{"compound": "ScMnNiSi2", "space_group": "#119", "method": "r2SCAN", "average Bader charge of Sc [e]": 1.61, "average Bader charge of Mn [e]": 0.34, "average Bader charge of Ni [e]": -0.55, "average Bader charge of Si [e]": -0.70}